transition-state theory on rev-vdW-DF2//r2SCAN+rVV10 (no better than guessing on published processes) predicts that the initial uptake of tricarbonyl(trimethylenemethane)ruthenium with no inhibitor on bare W(110) versus amorphous SiO2 with 4.1 OH per nm² (precursor at 10 Pa) (remark: this method missed its lab check on sticking probabilities; first steps on ideal surfaces, not a film's selectivity; one patch of a glass that a learned potential made; the limits are for a further step that takes 1 s or no time; the reference surface relaxed to a lower form; the slab has a lower form; this approach missed its lab check on selectivity; uptake on W(110) may be too high) has a lower limit of log10 of the uptake rate on W(110) over that on SiO2 (250 °C) of 7.9, a lower limit of log10 of the uptake rate on W(110) over that on SiO2 (350 °C) of 7.5, a upper limit of log10 of the uptake rate on W(110) over that on SiO2 (250 °C) of 10.3 and a upper limit of log10 of the uptake rate on W(110) over that on SiO2 (350 °C) of 11.6.